Calculated properties

When RbScO2 [I-42d] is calculated with r2SCAN+rVV10, the net magnetic moment is 0.00 μB per atom.
We ran DFT-r2SCAN on AlGe3MoN5 [P-1] and found that its net magnetic moment is 0.00 μB per atom.
We ran DFT-r2SCAN on W3Ru3Cd [Pbcm] and found that its net magnetic moment is 0.00 μB per atom.
When MoVNbLiB6 [Pnma] is calculated with DFT-r2SCAN, the net magnetic moment is 0.00 μB per atom.
We ran r2SCAN+rVV10 on PtSi2As4 [P-3] and found that its net magnetic moment is 0.00 μB per atom.
When Sn3Rh4Fe2Ti2Li [I4/mmm] is calculated with DFT-r2SCAN (remark: the magnetic order is undecided), the net magnetic moment is 0.00 μB per atom.
We ran DFT-r2SCAN on In2Ge3N4 [R-3m] and found that its net magnetic moment is 0.00 μB per atom.
We ran DFT-HSE06 on MnAcNdLaPO3Te [P4/nmm] (remark: 4f moments left out) and found that its net magnetic moment is 0.00 μB per atom.
We ran r2SCAN+rVV10 on Ru2BiO5 [P2/m] (remark: the magnetic order is undecided) and found that its net magnetic moment is 0.05 μB per atom.
When Mo9Si [P-1] is calculated with DFT-r2SCAN, the net magnetic moment is 0.00 μB per atom.
We ran r2SCAN+U on Os4Al4CuLaSr6O24 [P1] and found that its net magnetic moment is 0.00 μB per atom.
We ran DFT-r2SCAN on AgK2 [P6/mmm] and found that its net magnetic moment is 0.00 μB per atom.
When TaSi [Pnma] is calculated with DFT-r2SCAN, the net magnetic moment is 0.00 μB per atom.
When TiBe3MgB3P3O18 [P-6c2] is calculated with DFT-HSE06, the net magnetic moment is 0.00 μB per atom.
When RuAcO3 [Pm-3m] is calculated with DFT-r2SCAN (remark: the magnetic order is undecided), the net magnetic moment is 0.00 μB per atom.
When Li4BaTe3 [R-3m] is calculated with r2SCAN+rVV10, the net magnetic moment is 0.00 μB per atom.